Calculated properties

compound & space group & method & remark & energy of mixing from TaW2ZrS8 and TaW2ZrSe8 in the Pmm2 structure [meV/atom] \\
\hline
monoclinic TaW$_{2}$ZrSe$_{6}$S$_{2}$ & No. 6 & LDA & doubtful: it includes the strain energy of another functional's geometry & 7.273 \\